Simulation summary

Crystal, Case, Theory, Remark, Result
amorphous GaZnO_x (Ga/Zn = 1/1), "O atom (bonded to 1 Ga and 3 Zn at 1.86 to 2.16 Å), defect-free, quenched sample 7", r2SCAN with semicore states, such values missed their lab check; a learned potential made the glass, ¹⁷O quadrupolar coupling constant C_Q -3.17 MHz
amorphous 10:1:1 indium-gallium-zinc oxide, "O atom (bonded to 3 In at 2.11 to 2.27 Å), defect-free, quenched sample 7", r2SCAN with semicore states, such values missed their lab check; a learned potential made the glass, ¹⁷O quadrupolar coupling constant C_Q -3.12 MHz
amorphous In-Zn oxide (In:Zn = 5:1), "O atom (bonded to 4 In; 2.91 Å from the defect) at an O vacancy holding two H (charge 0; as two H on metals; the missing O was bonded to 3 In; nearest metals In at 1.8 Å, In at 2.3 Å, In at 2.4 Å, In at 3.1 Å and In at 3.3 Å)", r2SCAN meta-GGA, such values missed their lab check; a learned potential made the glass, ¹⁷O quadrupolar coupling constant C_Q -2.87 MHz; electric-field-gradient (EFG) asymmetry η 0.61
amorphous InZnO_x (In/Zn = 1/3), "O atom (bonded to 1 In and 3 Zn at 1.98 to 2.12 Å), defect-free, quenched sample 7", r2SCAN with semicore states, such values missed their lab check; a learned potential made the glass, ¹⁷O quadrupolar coupling constant C_Q 2.88 MHz
amorphous 3:2:1 indium-gallium-zinc oxide, "O atom (bonded to 1 Ga and 2 Zn; 3.80 Å from the defect) at an O vacancy holding two H (charge +2; as one H on metal and a hydroxyl; the missing O was bonded to 2 In and 1 Ga; nearest metals In at 2.0 Å, In at 2.1 Å, Ga at 2.8 Å, Ga at 3.0 Å and Ga at 3.4 Å)", HSE06 on r2SCAN geometries, such values missed their lab check; a learned potential made the glass, ¹⁷O quadrupolar coupling constant C_Q 5.67 MHz
amorphous 3:1:1 indium-gallium-zinc oxide, "O atom (bonded to 2 In and 1 Ga; 3.44 Å from the defect) at interstitial H (charge +1; as a hydroxyl; nearest metals Zn at 2.4 Å, In at 2.6 Å, In at 2.7 Å, In at 2.8 Å and In at 3.4 Å)", HSE06 on r2SCAN geometries, such values missed their lab check; a learned potential made the glass, ¹⁷O quadrupolar coupling constant C_Q 4.80 MHz
amorphous 5:1:6 indium-gallium-zinc oxide, "O atom (bonded to 4 Zn; 2.86 Å from the defect) at interstitial H (charge -1; as H on metal; nearest metals Zn at 1.6 Å, In at 2.6 Å, Zn at 2.7 Å, Ga at 3.1 Å and Zn at 3.1 Å)", r2SCAN meta-GGA, such values missed their lab check; a learned potential made the glass; usually not the lowest form at this charge; includes a lasting rearrangement of the glass, ¹⁷O quadrupolar coupling constant C_Q 3.07 MHz; electric-field-gradient (EFG) asymmetry η 0.60
amorphous In-Ga-Zn oxide (In:Ga:Zn = 1:4:1), "O atom (bonded to 3 Ga and 1 Zn; 3.33 Å from the defect) at an O vacancy holding one H (charge -1; as H on metal; the missing O was bonded to 2 Ga; nearest metals Ga at 1.9 Å, Ga at 2.3 Å, Zn at 2.6 Å, Ga at 2.9 Å and Zn at 3.0 Å)", LAK on r2SCAN geometries, "such values missed their lab check; a learned potential made the glass; metals trap two of the electrons, and in HSE06 such forms are almost never as stable as charge +1", ¹⁷O quadrupolar coupling constant C_Q -4.14 MHz
Ga2O3 in the amorphous phase, "O atom (bonded to 3 Ga; 2.70 Å from the defect) (the lower in coupling of 2 such) at interstitial H (charge -1; as H on metal; nearest metals Ga at 1.6 Å, Ga at 2.0 Å, Ga at 2.7 Å, Ga at 2.9 Å and Ga at 2.9 Å)", r2SCAN meta-GGA, such values missed their lab check; a learned potential made the glass; usually not the lowest form at this charge, ¹⁷O quadrupolar coupling constant C_Q 5.22 MHz; electric-field-gradient (EFG) asymmetry η 0.74
amorphous InGaZnO4, "O atom (bonded to 1 In, 1 Ga and 1 Zn; 2.79 Å from the defect) at an O vacancy holding one H (charge -1; as H on metal; the missing O was bonded to 2 In, 1 Ga and 1 Zn; nearest metals In at 1.8 Å, Zn at 1.9 Å, Ga at 2.3 Å, In at 2.6 Å and Zn at 3.0 Å)", HSE06 on r2SCAN geometries, "such values missed their lab check; a learned potential made the glass; it may ionize in a larger cell; metals trap two of the electrons, and in HSE06 such forms are almost never as stable as charge +1", ¹⁷O quadrupolar coupling constant C_Q 5.43 MHz
amorphous 1:1:4 indium-gallium-zinc oxide, "O atom (bonded to 1 Ga and 2 Zn at 1.83 to 1.96 Å) (the lower in coupling of 2 such), defect-free, quenched sample 5", r2SCAN with semicore states, such values missed their lab check; a learned potential made the glass, ¹⁷O quadrupolar coupling constant C_Q 4.74 MHz
amorphous GaZnO_x (Ga/Zn = 1/5), "O atom (bonded to 1 Ga and 2 Zn at 1.83 to 2.00 Å), defect-free, quenched sample 7", LAK on r2SCAN geometries, such values missed their lab check; a learned potential made the glass, ¹⁷O quadrupolar coupling constant C_Q -1.75 MHz